First-principles data

Crystal; Space group; System; Theory; Remark; Chlorine Bader net charge at a total defect charge of +1 [e]; Chlorine Bader net charge at a total defect charge of 0 [e]; Chlorine Bader net charge at a total defect charge of -1 [e]
MgZnO2; Pmc21, orthorhombic; Cl interstitial, an ordered alloy; r2SCAN; the guest may have taken a host atom's site; -0.76; -0.77; -0.79